Simulation summary

We ran HSE06 on the (101̄0) face of Pd₂Au₃CuSn₆ (P3̄m1) (10.9 Å slab) (remark: doubtful: it includes the strain energy of another functional's geometry) and found that its E_surf is 0.8 J/m^2.
We ran HSE06 on the (010) face of In₃AlN₂As₂ (Cm) (3.6 Å slab) (remark: doubtful: it includes the strain energy of another functional's geometry) and found that its E_surf is 0.3 J/m^2.
We ran PBEsol on the (100) face of IrCoNi₂Al₄ (I4mm) (4.0 Å slab) and found that its E_surf is 2.1 J/m^2.
When the (100) face of ZrAu₂ (I4/mmm) (8.9 Å slab) is calculated with r2SCAN+SOC, the E_surf is 1.9 J/m^2.
When the (112̄0) face of SrNi₂Ge (R3̄m) (4.1 Å slab) is calculated with HISS (remark: doubtful: it includes the strain energy of another functional's geometry), the E_surf is 1.2 J/m^2.
We ran PET-MAD-S 1.6 (machine-learned potential) on the (100) face of Zr₃Ir (I4̄2m) (13.3 Å slab) and found that its E_surf is 2.0 J/m^2.
When the (100) surface of Ti4MoIr3 (I4/mmm) (10.9 Å film) is calculated with HSE06 (remark: doubtful: it includes the strain energy of another functional's geometry), the E_surf is 2.5 J/m^2.
We ran PET-OMat-S (machine-learned potential) on the (110) face of CaPtAs (Pmc2₁) (7.8 Å slab) and found that its E_surf is 0.9 J/m^2.
When the (112̄0) face of BaMg₂Au (R3m) (9.6 Å slab) is calculated with r2SCAN, the E_surf is 0.6 J/m^2.
When the (010) surface of Rb2CuTaSe4 (Fddd) (10.4 Å film) is calculated with HSE06, the E_surf is 0.2 J/m^2.
When the (110) face of Ga₃PAs₂ (Cmc2₁) (11.6 Å slab) is calculated with MACE-MPA-0+D3(BJ) (machine-learned potential), the E_surf is 0.8 J/m^2.
When the (010) face of Ta₅Pt (Cmmm) (20.2 Å slab) is calculated with r2SCAN, the E_surf is 3.1 J/m^2.
We ran SevenNet-l3i5 (machine-learned potential) on the (001) surface of LaFeAl4 (Pmma) (20.7 Å film) and found that its E_surf is 0.8 J/m^2.
We ran HSE06 on the (110) face of HfNbN₂ (Pbcm) (8.0 Å slab) (remark: doubtful: it includes the strain energy of another functional's geometry) and found that its E_surf is 2.5 J/m^2.
We ran HSE06 on the (010) surface of Cu2CdGeSSe3 (Cm) (8.0 Å film) and found that its E_surf is 0.4 J/m^2.
We ran r2SCAN on the (10-10) surface of YbCd2 (P63/mmc) (10.2 Å film) and found that its E_surf is 0.8 J/m^2.
We ran r2SCAN+rVV10 on the (010) surface of Sr3Cu2Ge3 (Cmcm) (11.4 Å film) (remark: doubtful: it includes the strain energy of another functional's geometry) and found that its E_surf is 0.9 J/m^2.
When the (110) face of TiNbMnRu (P4mm) (6.4 Å slab) is calculated with PET-OMat-S (machine-learned potential), the E_surf is 2.5 J/m^2.
We ran PBEsol on the (112̄0) face of Mn₂Rh₃Ge (P3̄m1) (8.5 Å slab) and found that its E_surf is 2.0 J/m^2.
When the (101) face of Nb₄CrSi₃ (I4/mcm) (10.9 Å slab) is calculated with HISS (remark: doubtful: it includes the strain energy of another functional's geometry), the E_surf is 2.7 J/m^2.
We ran HISS on the (100) face of SrPdMnGe₂ (I4̄m2) (4.3 Å slab) (remark: doubtful: it includes the strain energy of another functional's geometry) and found that its E_surf is 1.0 J/m^2.
We ran r2SCAN on the (110) face of BaMg₃ (Fm3̄m) (22.0 Å slab) and found that its E_surf is 0.5 J/m^2.
We ran PBEsol on the (100) face of Ir₄CuGa₃ (I4/mmm) (10.6 Å slab) and found that its E_surf is 1.9 J/m^2.
We ran PBEsol on the (100) surface of YCo2Ge2 (I4/mmm) (3.9 Å film) and found that its E_surf is 1.8 J/m^2.